Calculated properties

Q: What does HSE give for the (010) face of MgZrNi2 (Amm2) (5.0 Å slab)?
A: The mean density of states in a window of roughly ±0.2 eV centred on E_F is 0.568 states/eV per atom.

Task: estimate the HSE result for Al substituting for Cu in stannite Cu2ZnGeSe4 (I-42m) (1 in 10) (remark: doubtful: it includes the strain energy of another functional's geometry).
Answer: substitution energy 0.70 eV

Task: estimate the r²SCAN result for ordered Ga0.25Al0.75As0.5P0.5 (Pm).
Answer: cell volume per atom 21.6 Å^3/atom

Task: estimate the HSE result for the (10-10) surface of Sc3RuGa2Al3 (P-62m) (5.7 Å film).
Answer: work function Φ 3.33 eV

Task: estimate the r2SCAN-L result for Cu2ZrTeS2 (C2/m) (remark: doubtful: it includes the strain energy of another functional's geometry).
Answer: formation energy from the elements -0.84 eV/atom

Q: What does HSE give for neutral antisite Se on the Te sublattice (site 6 of 6) in Sn3Ge4SeTe6 (Cm) (42-site supercell, all Δμ = 0 relative to the elemental phases) (remark: doubtful: it includes the strain energy of another functional's geometry)?
A: The formation energy is -0.24 eV.

Q: What does GGA-PBEsol give for MnPt4Ni5 (P4/m)?
A: The lowest zone-center optical phonon frequency (negative if imaginary) is 106.9 cm^-1.

Q: What does BEEF-vdW give for Hf2TaMoGe2 (Pmc21)?
A: The cell volume per atom is 17.8 Å^3/atom.

Q: What does HSE give for a Nb-for-W substitution (site 1 of 2) in W3O8 (P2/c) (on 1 of 12 sublattice sites) (remark: doubtful: the cell isn't fully relaxed)?
A: The substitution energy is -2.85 eV.

Task: estimate the PET-OMat-S (machine-learned potential) result for the (100) surface of TaAlB (Cmcm) (8.2 Å film).
Answer: surface formation energy 2.70 J/m2

Task: estimate the HISS+SOC result for a (100)-oriented slab of LaIrAl3 (approximately 9 Å thick, with In on the outermost Al sites).
Answer: computed band-gap energy 0.00 eV

Task: estimate the HSE result for Sr2TiSnO6 (Fm-3m).
Answer: cell volume per atom 12.6 Å^3/atom

Task: estimate the vdW-DF3-opt2 result for ordered TiRhAs0.75P0.25 (P-43m).
Answer: average electron effective mass 0.62 m₀

Q: What does vdW-DF-C09 give for the (010) surface of MoRuGe4 (P21/m) (7.0 Å film)?
A: The mean density of states in a window of roughly ±0.2 eV centred on E_F is 0.399 states/eV per atom.

Q: What does HSE give for a Pb-for-Sn substitution (site 1 of 7) in ordered Sn0.4375Ge0.375Si0.1875 (Pm) (on 1 of 14 sublattice sites)?
A: The computed E_gap (HOMO-LUMO) is 0.000 eV.

Task: estimate the WC result for Na4Ag2SbBi (Amm2) (remark: doubtful: it includes the strain energy of another functional's geometry).
Answer: formation energy from the elements -0.31 eV/atom

Q: What does SevenNet-l3i5 (machine-learned potential) give for a neutral Ga-on-In antisite (site 3 of 4) in In4GaAl2N7 (Cm) (28-atom cell, from the pure elements)?
A: The formation energy is -1.07 eV.

Task: estimate the SG4 result for N substituting for C in a sheet of Nb2CSe2 (1 in 9).
Answer: mean density of states in a window of roughly ±0.4 eV centred on E_F 0.249 states/eV per atom

Task: estimate the PET-MAD-S 1.6 (machine-learned potential) result for Pt3S2Se2Te2 (C2/m) (remark: doubtful: it relaxed to a cell whose proportions differ from the given one's by over 8%).
Answer: cell volume per atom 23.8 Å^3/atom

Task: estimate the LDA result for the (010) face of Sr3InAlSi2 (Imm2) (11.9 Å slab) (remark: doubtful: it includes the strain energy of another functional's geometry).
Answer: surface formation energy 1.05 J/m2

Q: What does GGA-PBEsol give for a Fe-for-Zr substitution in cubic Zr3N4 (on 1 of 12 sublattice sites) (remark: doubtful: the moment doesn't fit the electron count, so bands are partly filled on this k-mesh)?
A: The computed E_gap (HOMO-LUMO) is 0.000 eV.

Task: estimate the GGA-PBEsol result for the (100) face of LaCoNiP2 (I-4m2) (7.6 Å slab).
Answer: net spin moment 0.00 μB/atom

Task: estimate the r2SCAN+SOC result for a neutral Nb-site vacancy (site 1 of 4) in Hf2Nb4CN5 (P3m1) (cell size N_atoms = 48).
Answer: mean density of states in a window of roughly ±0.4 eV centred on E_F 0.274 states/eV per atom

Q: What does r²SCAN give for a (100)-oriented slab of CrB (approximately 9 Å thick, with Mo on the outermost Cr sites)?
A: The mean density of states in a window of roughly ±0.2 eV centred on E_F is 0.619 states/eV per atom.

Task: estimate the r2SCAN+rVV10 result for the (110) surface of Ba5AuAg4 (P4/mmm) (11.3 Å film).
Answer: work function Φ 2.40 eV

Q: What does GGA-PBEsol give for Ta4N5 (I4/m)?
A: The formation energy from the elements is -1.26 eV/atom.

Q: What does SCAN+rVV10 give for HgAlBSnO6 (R3) (remark: doubtful: the cell and its end members may not have kept one structure)?
A: The formation energy referenced to the R-3 phases of HgB2SnO6 and HgAl2SnO6 is 145.5 meV per atom.

Q: What does HSE give for the (010) face of Ti3Ir2CuGaAl2 (Amm2) (18.6 Å slab) (remark: doubtful: it includes the strain energy of another functional's geometry)?
A: The surface formation energy is 2.56 J/m2.

Q: What does r²SCAN give for the (010) face of Mg3LaY2Ir3 (Amm2) (18.8 Å slab)?
A: The work function Φ is 2.97 eV.

Q: What does PET-OMat-S (machine-learned potential) give for Au substituting for Cu in CaNi3CuB (P6/mmm) (1 in 6)?
A: The substitution energy is -0.52 eV.

Q: What does HSE give for Te substituting for Bi in In3Bi3Se8 (R-3m) (1 in 6) (remark: doubtful: it includes the strain energy of another functional's geometry)?
A: The substitution energy is 1.50 eV.

Q: What does MS-PBEl give for the (100) face of CaMgSb (I4/mmm) (6.6 Å slab)?
A: The work function Φ is 3.46 eV.